Computed values

Task: estimate the r2SCAN+rVV10 result for Im-3m Li(110) on I4/mmm HfH2(101), fit 2.
Answer: work of interfacial separation 1.44 J/m², minimum atom–atom distance between film and substrate 1.87 Å and work function difference (film minus the substrate) -0.485 eV

Q: What does r2SCAN+rVV10 give for an orthorhombic Rb2P3(001)/tetragonal TeO2(101) junction?
A: The work of interfacial separation is 0.391 J/m², the minimum atom–atom distance between film and substrate is 2.69 Å and the dipole-induced potential shift at the interface is -2.01 eV.